DFT results

| compound | symmetry | case | method | remark | result |
|---|---|---|---|---|---|
| AsH3 adsorbed at the bare (10-10) facet of GaN | - | coverage 1.01 per nm², intact | ωB97M-V//r2SCAN+rVV10 | not checked against measurements | adsorption energy (negative if bound) -0.86 eV |
| NV2 | #162 | Pd diffusing by the vacancy mechanism, on V's site, paired with a vacancy of V | PBEsol on r2SCAN geometries | the same calculation in r2SCAN missed its lab check | activation energy of diffusion at a fixed vacancy concentration 2.37 eV |
| a-SiO2 surface at a coverage of 4.1 OH/nm² | - | band of the Si-O stretch of OH bonded to Si (mixed with the antisymmetric Si-O stretch of O bonded to two Si; the lower in wavenumber of 2 such; one mode per cell) at the reacting site after the step O-H* + O-Si(nPr)Cl2* → (O)2Si(nPr)Cl* + HCl (earlier: Si(nPr)Cl3 binds at O-H and loses Cl as HCl), 1.5 nm² cell | r2SCAN+rVV10 | such values missed their lab check in r2SCAN+rVV10; one small patch, and a learned potential made the glass; the product may have lower forms | harmonic wavenumber 981 cm-1; harmonic wavenumber with D in place of H 962 cm-1 |
| wurtzite AlN | P63mc | Ag on Al's site, charge +1, 3 unpaired electrons | HSE | from a small supercell, whose images affect the defect strongly | on-site force constant of Ag (softest direction) 10.2 eV/Å²; on-site force constant of Ag (intermediate direction) 10.3 eV/Å²; on-site force constant of Ag (stiffest direction) 10.3 eV/Å² |
| SrF2(111) | - | reaction Sr* + F* + SiBr4(g) → SrBr* + SiFBr3(g) at a top Sr atom (originally bonded to 7 F), 1.29 nm² cell | rev-vdW-DF2//r2SCAN+rVV10 | not checked against measurements | reaction energy of the ligand's uptake -0.67 eV |
| dissociation step *CH3C → *CH3 + *C on the (100) facet of Ir | - | - | rev-vdW-DF2 | not checked against measurements | reaction energy (each species adsorbed separately) 0.39 eV |
| amorphous InGaZnO4 with 6.9 OH per nm² | - | band of the Ga-O stretch of OH bonded to two Ga (the higher in wavenumber of 2 such; one mode per cell) at the reacting site after the step O-GaMe2* + H2O → O-GaMe(OH)* + CH4 (earlier: GaMe3 binds at O-H and loses Me as CH4), 1.2 nm² cell | GGA-PBEsol | not checked against measurements; one small patch, and a learned potential made the glass; the product may have lower forms | infrared intensity (per cell, field normal to the surface) 0.8 km/mol |
| product complex (PC) for the ligand exchange WBr5(g) + AlH(CH3)2(g) → WHBr4(g) + Al(CH3)2Br(g) | - | doublet | ωB97X-D3(BJ) | - | Al-Br distance (bond that the reaction forms) 2.45 Å; Al-Br Mayer bond order (bond that the reaction forms) 0.59 |
| Si–Ge bond cleavage in SiH2(GeH3)-GeH3 (a cluster model of SiGe) by F⁻ in aqueous solution | - | 6 further explicit waters, etchant at 1 mol/L, associative path | r2SCAN-D4/SMD//B3LYP-D4 | this method missed its lab check | Gibbs energy of the product complex relative to the separated reactants (25 °C) -10.7 kJ/mol |
| beta-Ga2O3 | - | Cl-Fe pair (Cl_O–Fe_Ga), charge +1, spin 5/2, on the O site with 3 Ga at a mean 1.91 Å and the Ga site with 6 O at a mean 2.00 Å, about C1 symmetry, nucleus: O with 2 Ga at 1.84 to 1.85 Å and 1 Fe at 1.93 Å, 1.93 Å from the atom with the most spin | r2SCAN on HSE06 geometries | in a test radical the isotropic part was over 25% off the all-electron value | isotropic ¹⁷O hyperfine coupling a -18.0 MHz; axial ¹⁷O hyperfine coupling b (A∥ = a + 2b) 1.94 MHz |
| fluorinated α-phase Al2O3(0001) with 10.2 F per square nanometre | - | reaction Al(Me2amd)* + 2 F* → Al vacancy + AlF2(Me2amd)(g) (Me2amd = N,N'-dimethylacetamidinate) at a top Al atom (originally bonded to 3 F and 3 O), in a rebuilt form of the surface, 1.37 nm² cell | RPBE//r2SCAN+rVV10 | not checked against measurements; the surface has many rebuilt forms, and lower ones may exist | desorption energy of the etch product 3.15 eV |
| Ga-Zn-O in the amorphous phase (Ga:Zn at. ratio 5:1) | - | Ga atom (bonded to 4 O; 3.28 Å from the defect) at an O vacancy (charge +2; the missing O was bonded to 2 Ga and 1 Zn; nearest metals Ga at 2.1 Å, Ga at 2.5 Å, Zn at 2.6 Å, Ga at 2.9 Å and Ga at 3.3 Å) | r²SCAN | not checked against measurements; a learned potential made the glass; includes a lasting rearrangement of the glass; without the cell's charged background, about 0.2 eV higher per unit of positive charge; with the core hole its sign may differ | initial-state Ga 1s binding-energy shift (relative to its element's mean in the defect-free film) 0.33 eV; initial-state Ga 1s binding-energy shift (relative to the same atom without the defect) 0.08 eV |
| H at an O vacancy site in amorphous In W oxide with In and W in the atomic ratio 5:1 | - | - | HISS | a learned potential made the glass; not checked against measurements; leaves out levels buried in the valence band; some of its traps are shallow in r2SCAN, and may ionise in a larger cell | standard deviation over sites of the filled Kohn-Sham defect level (charge -1) 0.47 eV |
| MoSi2 | #139 | Be diffusing by the vacancy mechanism, on Si's site, paired with a vacancy of Si | PBEsol on r2SCAN geometries | not checked against measurements; may not be converged with the cell's size | solute-vacancy binding energy (positive if they attract) -0.46 eV |
| AlSc | #221 | Ti substituting for Sc | PBEsol on r2SCAN geometries | not checked against measurements | solution energy (against bulk Ti and bulk Sc) 0.58 eV |
| hydroxylated bixbyite In2O3(111), with 3.4 bridging OH per nm² | - | reaction O-H* + SnMe(NMe2)3 → O-SnMe(NMe2)2* + HNMe2 (first ligand exchange), 1.78 nm² cell | transition-state theory on HSE06-D3(BJ)//r2SCAN+rVV10 | r2SCAN+rVV10 missed its lab check on barriers; a barrierless path may exist; the products lie above the transition state; the saddle may be that of another motion | log10 of the rate constant of crossing the barrier in s⁻¹ (from an intermediate, 100 °C) 11.1; log10 of the rate constant of crossing the barrier in s⁻¹ (from an intermediate, 200 °C) 11.5; log10 of the rate constant of crossing the barrier in s⁻¹ (from an intermediate, 300 °C) 11.7; log10 of the rate constant of crossing the barrier in s⁻¹ (from an intermediate, 400 °C) 11.9 |